compound, symmetry, system, theory, remark, result
ferroelectric lithium metatantalate, -, nickel replacing tantalum, HSE06 hybrid DFT, -, "distance from the Ni atom to its nearest neighbour, O (charge +3) 1.75 Å; displacement of the Ni atom from the lattice site (charge +3) 0.54 Å; distance from the Ni atom to its nearest neighbour, O (charge +2) 1.78 Å; displacement of the Ni atom from the lattice site (charge +2) 0.46 Å; distance from the Ni atom to its nearest neighbour, O (charge +1) 1.81 Å; displacement of the Ni atom from the lattice site (charge +1) 0.33 Å"
"TiSi₂(111) surface reaction Si₂H₆* → SiH₃SiH₂* + H* (C54 structure, Si-terminated slab, 5.9 at./nm² of preadsorbed I)", -, lateral cell area: 1.36 nm², optB88-vdW//rev-vdW-DF2, "the same calculation in rev-vdW-DF2 missed its lab check on clean surfaces' barriers; the layer has a lower arrangement that the search missed; the surface itself rearranges; the layer rearranges into a higher form than its reference, and a lower one may exist; it binds differently on the clean surface", "energy of the transition state less that on the clean surface, both relative to the gas 0.73 eV"
pristine Ru(0001) slab, -, "band of the symmetric C-H stretch of CH3 bonded to Al (one mode per cell) at the reacting site after the step AlMe2(OiPr) → AlMe(OiPr)* + Me*, A_cell = 1.0 nm²", DFT (PBEsol), not checked against measurements; the product may have lower forms, "infrared intensity (per cell, field normal to the surface) 5.5 km/mol"
bare a-Al₂O₃, -, "F atom (in F5W; bonded to W, and to Al of the surface; F-W 2.12 Å, F-surface Al 1.78 Å) of reacted WF6 (split into F5W (on Al and O) and F (on Al)), surface coverage 0.90 nm⁻²", r2SCAN ΔSCF on r2SCAN+rVV10 geometries, "not checked against measurements; one small patch, and a learned potential made the glass; other products may be lower", initial-state part of the F 1s shift (relative to F bonded to W in gaseous WF6) -0.16 eV
"N,N'-dimethylacetamidinate complex Al(Me-amd)I2 adsorbed on the Al-terminated (101̄1) surface of Ni₂Al₃", -, "Me-amd: N,N'-dimethylacetamidinate", rev-vdW-DF2, "an adsorbate has partly split; some starts fell apart, so it may be short-lived", Al-C bond length within the adsorbate 2.54 Å; C-C bond length within the adsorbate 1.52 Å; longest Al-I bond length within the adsorbate 3.06 Å
In on P's site near the interface of Al2O3 on In-terminated InP(001), -, "4.7 Å into the InP from interface 2, the lower cation-terminated (001) face of InP against Al2O3, at a site bonded to 4 In", HSE06 hybrid DFT, one site in one model, "net spin moment (charge state +3) 1 μB; length of the In atom's shortest bond, to P (charge state +3) 2.637 Å; intrinsic atomic orbital (IAO) charge of the In atom (charge state +3) 0.15 e; largest Hirshfeld spin of one atom, on In (charge state +3) 0.21 μB"
Ge(111) with a single hydrogen atom chemisorbed on each first-layer germanium atom, -, "etch step (*Ge)3GeH + CF3(g) → (*Ge)3Ge• + CHF3(g) (CF3• taking H), 1.25 nm² slab model", HSE06-D3(BJ)//r2SCAN+rVV10 with a ωB97M-V cluster correction, r2SCAN+rVV10 missed its lab check on barriers; no saddle was found; semilocal DFT tends to lower or remove radicals' barriers; the barrier from the intact adsorbed state is unknown, "overall barrier (largest rise from any state to a later one, desorption included) 0.13 eV"
"silicon oxycarbide (amorphous, 9 at% C, 0 at% H, model formula Si₄₂C₁₀O₆₄)", -, "reaction Si-C + H2S → Si-SH + H-C of one molecule with one Si-C bond, attack at Si with 2 O and 2 C nearest neighbors, breaking a typical 1.88 Å bond to C, which has 4 Si neighbors and bond angles of 87°, 109° and 139° with that bond", r2SCAN+rVV10, this method missed its lab check on reaction energies; the glass is a bond-switching model, "reaction energy (from the free gas and the empty glass, negative if favourable) 1.24 eV"
bare Pt(111), -, "ordered monolayer of the alkyne C14H26 (R-C≡CH → RCC* + ½ H2, R = dodecyl), 4.28 molecules per nm², 2 per cell", optB88-vdW on rev-vdW-DF2 geometries, not checked against measurements; noisy by about 0.05 eV, work function of the uncoated surface 6.00 eV
amorphous 5:1:6 indium-gallium-zinc oxide, -, "In atom (bonded to 6 O at 2.12 to 2.32 Å), sample 7, generated by quenching, no defect introduced", HSE06 on r2SCAN geometries, "such values missed their lab check, which had only other elements; a learned potential made the glass", quadrupole coupling C_Q of ¹¹⁵In 235 MHz
"Ge(OH)₂F-OSiH₃ + OH⁻ reaction (aqueous, Ge-O cleavage, SiGe oxide cluster model)", -, "with 3 extra explicit water molecules and 1 M etchant, via an associative route", ωB97M-V/SMD//B3LYP-D4, this method missed its lab check, "Gibbs energy of the first intermediate relative to the separated reactants (adduct, 25 °C) -7.7 kJ/mol; Gibbs energy of the second transition state relative to the separated reactants (H transfer, 25 °C) 2.5 kJ/mol; Gibbs energy of the second intermediate relative to the separated reactants (adduct, 25 °C) 0.9 kJ/mol; Gibbs energy of the third intermediate relative to the separated reactants (adduct, 25 °C) -65.2 kJ/mol; Gibbs energy of the fourth transition state relative to the separated reactants (Ge-O breaks, 25 °C) -12.9 kJ/mol"
bare Nb(110), -, "etch step CH3F(g) → CH3 (on 3 Nb) + F (on 3 Nb) (CH3F breaking its C-F bond), 1.23 nm² cell", rev-vdW-DF2//r2SCAN+rVV10, not checked against measurements, adsorption energy before reaction (negative if bound) -0.31 eV; reaction energy (from the separated reactants to the product) -3.34 eV
InGaZnO4, P2/m, "Li on Zn's site next to Sn on In's site, with its cations ordered, on the In site with 6 O neighbours at a mean 2.19 Å, net spin 1 μB at charge +1 and 0 μB at charge 0, in a metastable form at charge +1", HSE06 + one-dimensional multiphonon theory, "the pair isn't bound at some charges; the carrier changes its orbital on the way; from an extrapolated curve; such values missed their lab check badly, and real capture can be far faster", direct multiphonon capture cross-section at 300 K (hole capture at charge 0) 1.2e-16 cm²; direct multiphonon capture cross-section at 150 K (hole capture at charge 0) 1.4e-17 cm²; direct multiphonon capture cross-section at 450 K (hole capture at charge 0) 3.4e-16 cm²; direct multiphonon capture coefficient at 300 K (hole capture at charge 0) 9.9e-10 cm³/s; activation energy of the capture cross-section near 300 K (hole capture at charge 0) 0.08 eV
"rock salt-type AlN:In,Gd (16.7% In, 16.7% Gd, relative to all cations)", -, "cell and ions relaxed to zero stress, single Al₃₂In₈Gd₈N₄₈ SQS cell", DFT (PBEsol), the same calculation in r2SCAN+rVV10 missed its lab check, energy relative to the wurtzite phase 340.4 meV per formula unit
Si(100)-(2×1):Cl with one Cl on each dimer atom, -, "etch step Cl(g) → Cl (on the site's own Si), with the surface's P-Si and Si-Cl parted, and Si-Cl formed (the first reaction of Cl• near the Si-Si dimer bond of (*Si)2(*SiCl)SiCl; doped with P; P in place of a subsurface Si, two bonds from the site), A = 1.18 nm² per surface cell", r2SCAN+rVV10, without the halogen atom's spin-orbit coupling, zero-point correction to the reaction energy (from the separated reactants to the product) 0.04 eV
gas-phase dissociative ionization e⁻ + Te(OH)(OtBu) → Te(OtBu) + OH⁺ + 2 e⁻, -, -, r2SCAN-D4//ωB97X-D3(BJ), not checked against measurements, thermochemical threshold energy at 0 K 15.76 eV